[r2SCAN] YSc₃Zn₈ (space group P3m1, no. 156): width of the photon-energy range with hyperbolic dispersion = 0.00 eV, average interband dielectric loss factor ε″ over the 800–2500 nm band = 44
[r2SCAN+rVV10] C₆H₅N₃O₃ (space group P2₁/c, no. 14): 2p-projected electron count per C site in the occupied bands = 2.6, centroid of the occupied C 2p PDOS (E_VBM = 0) = -5.14 eV, 1s-projected electron count per H site in the occupied bands = 0.6, centroid of the occupied H 1s PDOS (E_VBM = 0) = -6.48 eV, 2p-projected electron count per O site in the occupied bands = 4.5, centroid of the occupied O 2p PDOS (E_VBM = 0) = -2.87 eV
[HSE06] Cs₂IrO₂Cl₄ (space group I4/mmm, no. 139): computed band gap = 1.7 eV
[r2SCAN+rVV10] La₂S₃ (lanthanum sulfide) (space group C2/m, no. 12): closest La–S contact distance = 2.85 Å
[r2SCAN] BaCa₂(PO₄)₂ (space group R-3, no. 148): m_n* parallel to the (001) plane = 2.0 mₑ, electron m* (∥ c) = 2.3 mₑ
[r2SCAN+U] CaVSi2O6 (space group C2/c): bulk modulus = 117 GPa
[r2SCAN] ZrNbSb (space group Pnma): electric field gradient V_zz at Zr = 3.65 ×10²¹ V/m², (V_xx − V_yy)/V_zz at the Zr site = 0.83, size of the Zr NMR quadrupolar coupling C_Q = 15.5 MHz, frequency of the uppermost Zr NQR line = 4.23 MHz, electric field gradient V_zz at Nb = -6.29 ×10²¹ V/m², (V_xx − V_yy)/V_zz at the Nb site = 0.55
[r2SCAN+rVV10] KLiPuSe₃ (space group Cmcm, no. 63): centroid of the occupied Se 4p PDOS (E_VBM = 0) = -1.70 eV
[r2SCAN] Sr₄Mg₆F₁₉ (space group I23, no. 197): optical dielectric constant (real part, 633 nm) = 0.80, absorptive part ε_2 of the complex permittivity for 633 nm light = 0.35
[r2SCAN] Ti2CrSi6 (space group C222): electric field gradient V_zz at Ti = -2.09 ×10²¹ V/m², (V_xx − V_yy)/V_zz at the Ti site = 0.52, size of the Ti NMR quadrupolar coupling C_Q = 12.5 MHz, frequency of the uppermost Ti NQR line = 2.60 MHz, electric field gradient V_zz at Cr = 2.06 ×10²¹ V/m², (V_xx − V_yy)/V_zz at the Cr site = 0.06
[r2SCAN] Sr3Pd7Sb2 (space group P2/m): optical dielectric constant (real part, 633 nm) = 0.15, absorptive part ε_2 of the complex permittivity for 633 nm light = 14
[r2SCAN] La2IrO6 (space group P21/c): ΔE_f = -2.5 eV/atom
[HSE06] Cs₂U₂NpSe₆ (space group C2/m, no. 12): computed minimum direct energy gap = 0.51 eV
[r2SCAN] Zr₅Ru₆Zn (space group Immm, no. 71): small-sphere absorption in water over the 400–700 nm range = 8.8 μm²/μm³, small-sphere absorption in water over the 700–1350 nm range = 4.7 μm²/μm³
[r2SCAN] HfZrTiPd₄P₄ (space group Pm, no. 6): optical dielectric constant (real part, 633 nm) = 6.9, absorptive part ε_2 of the complex permittivity for 633 nm light = 24
[r2SCAN] Ho2Ni2In (space group P4/mbm): imaginary part of the interband dielectric function at 3 eV = 12, imaginary part of the interband dielectric function at 5 eV = 6.8
[r2SCAN] YAl5 (space group P6322): volume = 18 Å³/atom
[r2SCAN] Y₂Nb₂GeSi (space group P4mm, no. 99): unscreened Drude plasma energy = 3.44 eV, lowest principal unscreened plasma frequency = 2.28 eV, lowest plasmon energy ħω_pl = 16.31 eV, total solar absorptance of an opaque surface = 49 %, VLT (10 nm film) = 22 %, width of the photon-energy range with hyperbolic dispersion = 0.00 eV
[r2SCAN+rVV10] C₇H₉CuNO₇P₂ (space group P-1, no. 2): closest H–O contact distance = 0.97 Å, closest N–H contact distance = 1.03 Å, closest H–C contact distance = 1.08 Å, NN C–C separation = 1.37 Å, closest C–O contact distance = 1.42 Å, closest P–O contact distance = 1.49 Å
[HSE06] Zr2ON2 (space group C2): computed band gap = 3.1 eV
[r2SCAN+rVV10] SbF₄ (space group P2₁/c, no. 14): ⟨V_Bader⟩(Sb) = 12.3 Å3, ⟨V_Bader⟩(F) = 15.0 Å3
[r2SCAN+U+rVV10] CoSiF₆·6H₂O (space group P-1, no. 2): E above hull = 0.0 meV per atom, D_calc = 2.28 g/cm³ [experiment: CoSiF6(H2O)6 (phase not stated): density 2.113 g/cm³ (292 K)]
[r2SCAN] Ca₃Au₄Sn (space group R-3m, no. 166): imaginary part of the interband dielectric function at 0.5 eV = 77, imaginary part of the interband dielectric function at 0.75 eV = 46, imaginary part of the interband dielectric function at 1 eV = 40, imaginary part of the interband dielectric function at 1.25 eV = 34, imaginary part of the interband dielectric function at 1.5 eV = 26, imaginary part of the interband dielectric function at 2 eV = 21
[r2SCAN] K3CaIr2O9 (space group P63/mmc): computed band gap = 0.0 eV